| Formula | Symmetry | System | Theory | Remark | Result |
|---|---|---|---|---|---|
| Ta | Im-3m, No. 229 | interstitial O atom, most stable position, O coordination: 6 Ta, O source: O<sub>2</sub>(g) | RPBE on rescaled r2SCAN geometries | the same calculation in r2SCAN missed its lab check on heats of solution | solution energy without ZPE correction -3.27 eV; ZPE-corrected solution energy (ZPE from r2SCAN) -3.24 eV |
| a-C:H with 36 at.% H (modeled as C<sub>96</sub>H<sub>54</sub>) | - | one HCl molecule, most favorable site in one cell, center to nearest glass atom 2.35 Å before insertion, shortest contact after insertion 2.25 Å for H–H | PBE0-D3(BJ) on r2SCAN+rVV10 geometries | not checked against measurements; the glass is a bond-switching model; for the intact gas, which may also react with the glass | incorporation energy relative to the isolated gas species (negative if bound) -0.29 eV |
| Ta<sub>4</sub>N<sub>3</sub> | I4/mmm, No. 139 | W substitutional on Ta, ordered alloy, preferred inequivalent site, μ upper bounds from elemental references or spontaneous vacancy formation, without competing compounds | optB86b-vdW on r2SCAN geometries | not checked against measurements | W impurity formation energy in the Ta-rich limit, referenced to bulk W 1.09 eV; W impurity formation energy in the N-rich limit, referenced to bulk W 0.30 eV |
| an extra Ru atom in amorphous Ta4N | - | relaxed from the largest voids, mean over sites | PBEsol on r2SCAN geometries | not checked against measurements; a learned potential made the glass | insertion energy relative to bulk Ru -0.62 eV |
| SiOCN (amorphous, 11 at% H, model formula Si<sub>40</sub>O<sub>40</sub>N<sub>18</sub>C<sub>10</sub>H<sub>14</sub>) | - | one Ar atom, guest in the most stable position of one cell, its centre 2.78 Å from the nearest atom of the empty glass, nearest guest–host pair Ar–H at 2.78 Å | r2SCAN+rVV10 | not checked against measurements; the glass is a bond-switching model | incorporation energy relative to the isolated gas species (negative if bound) -0.28 eV; ZPE correction to the solution energy 0.01 eV |
| interstitial In in amorphous SiBCN containing 8% H | - | charge state q = +1, electron chemical potential at midgap, average over the cells' most stable sites | DD-PBE0 on r2SCAN geometries | not checked against measurements; the glass is a bond-switching model; the guest binds to a flaw of the glass in some cells; the glass settled further in some cells | solution energy relative to an isolated In atom -1.93 eV |
| NiAl | Pm-3m | Ag on Al's site, rich limits set by the pure elements or spontaneous vacancies, ignoring other compounds | PBEsol on r2SCAN geometries | not checked against measurements | Ag impurity formation energy in the Ni-rich limit, referenced to bulk Ag 0.35 eV; Ag impurity formation energy in the Al-rich limit, referenced to bulk Ag 1.47 eV |
| Ir | Fm-3m, No. 225 | interstitial I atom, lowest-energy site, I coordinated by 6 Ir, I from HI with H<sub>2</sub> released | PBEsol on rescaled r2SCAN geometries | not checked against measurements; the small cell strains the interstitial, raising its energy | solution energy without ZPE correction 12.71 eV; ZPE-corrected solution energy (ZPE from r2SCAN) 12.75 eV |
| Ti | P6<sub>3</sub>/mmc, No. 194 | N–vacancy complex, N coordinated by 6 Ti, vacancy formation energy included, N from NH<sub>3</sub> releasing H<sub>2</sub> | PBEsol on rescaled r2SCAN geometries | not checked against measurements; a site further from the vacancy may bind it more | solution energy without ZPE correction -0.61 eV; ZPE-corrected solution energy (ZPE from r2SCAN) -1.02 eV |
| TaSi<sub>2</sub> | P6<sub>2</sub>22, No. 180 | Ge substitutional on Ta, chemical potentials bounded by the elemental phases or spontaneous vacancy formation, competing compounds not considered | RPBE on r2SCAN geometries | not checked against measurements | Ge impurity formation energy in the Ta-rich limit, referenced to bulk Ge 4.59 eV; Ge impurity formation energy in the Si-rich limit, referenced to bulk Ge 3.26 eV |
| amorphous TiN with one added Nb atom | - | largest interstitial voids as initial sites, relaxed, arithmetic mean over sites | r²SCAN | not checked against measurements; a learned potential made the glass; the glass settled further at some sites | insertion energy relative to bulk Nb -0.23 eV |
| CuAl2 | I4/mcm | Ni on Al's site | r²SCAN | not checked against measurements | solution energy of Ni relative to bulk Ni and bulk Al 0.26 eV |
| Zr | P6<sub>3</sub>/mmc, No. 194 | substitutional Ru | optB86b-vdW on r2SCAN geometries | not checked against measurements | E<sub>sol</sub>(Ru) vs. bulk Ru 0.15 eV |
| fluorosilicate glass (SiOF) with 7% F (modelled as Si36F8O68) | - | one NH3 molecule, at one cell's lowest site, centred 2.32 Å from the nearest atom of the undisturbed glass, closest contact H to F 2.00 Å | rev-vdW-DF2 on r2SCAN+rVV10 geometries | not checked against measurements; the glass is a bond-switching model | incorporation energy relative to the isolated gas species (negative if bound) -0.53 eV |
| an extra Sb atom in amorphous Si2N2O | - | charge +1, Fermi level at mid-gap, mean over cells' lowest sites | HSE06 on r2SCAN geometries | not checked against measurements; a learned potential made the glass; the guest binds to a flaw of the glass in some cells | solution energy relative to an isolated Sb atom 0.25 eV |
| phosphosilicate glass with one P to eight Si (modelled as Si32P4O74) | - | one NH3 molecule, at one cell's lowest site, centred 2.25 Å from the nearest atom of the undisturbed glass, closest contact N to Si 1.98 Å | r2SCAN+rVV10 | not checked against measurements; the glass is a bond-switching model | incorporation energy relative to the isolated gas species (negative if bound) -0.93 eV; ZPE correction to the solution energy 0.17 eV |